Computed values

CuPt-ordered GaAlAs₂ (R3m)
functional: GGA-PBE
volume per atom: 24 Å^3/atom

La₂PbGeO₆ (I4/m)
functional: GGA-PBE
volume per atom: 15 Å^3/atom

TiPtSTe3, sheet
functional: r²SCAN+rVV10
electronic density of states near the Fermi level (within about 0.2 eV): 0.202 states/eV per atom

InAl₅N₃As₃ (P3m1), pressure: 8 GPa
functional: r²SCAN+D3(BJ)
calculated E_gap: 0.0 eV

SnO (Fm3̄m), constrained to the NiO lattice
functional: GGA-PBE
nearest-neighbor distance averaged over all atoms: 2.080 angstrom
average nearest-neighbor distance at the 6-coordinate Sn site: 2.080 angstrom

AlGa₅P₆ (Cm), +2% (100) biaxial strain, out-of-plane dimension fixed
functional: HSE06@PBE
calculated smallest valence-to-conduction band gap at the same k-point: 2.128 eV

TiMoCSn (Pmm2), pressure: 1.5 GPa
functional: GGA-PBEsol
volume per atom: 17 Å^3/atom

Ca2ZrTiO6 (P4mm)
functional: GGA-PBE
volume per atom: 14 Å^3/atom

BiAl3O6 (Pm)
functional: mBJ
m_e*: 0.87 m₀

AgReS4 (I41/amd)
functional: GGA-PBEsol
calculated E_gap: 1.2 eV

AgHgAsS₃ (Cc)
functional: GGA-PBEsol
remark: doubtful
direction-averaged hole mass m_h (harmonic mean): 0.807 m₀

anti-Ruddlesden–Popper Ca₄Bi₂O, -1.5% uniaxial strain parallel to [001]
functional: PBE0@PBE
calculated smallest valence-to-conduction band gap at the same k-point: 2.586 eV

ErNb (P6̄m2)
functional: PET-OMat-S (machine-learned potential)
single-crystal elastic constant C44: 27.94 GPa
Voigt-Reuss-Hill Poisson ratio ν_VRH: 0.345
longitudinal sound speed in the polycrystalline material: 3.576 km s⁻¹
polycrystalline transverse sound velocity: 1.740 km s⁻¹
θ_D^el: 204.7 K

SnSi₇ (Pmm2)
functional: HSE
remark: doubtful: the step to a band edge, which was taken from another method's bands, may not hold here
calculated smallest valence-to-conduction band gap at the same k-point: 0.905 eV

AuAlSTe (R3m)
functional: GGA-PBE
crystal density: 5.871 g/cm³
nearest-neighbor distance averaged over all atoms: 2.410 angstrom
length of lattice vector a: 4.250 angstrom
avg. 1NN shell distance (Al site): 2.227 angstrom

Nb₂SiS (Imm2)
functional: revTPSS
mean Fermi velocity ⟨v_F⟩: 3.269 10⁵ m/s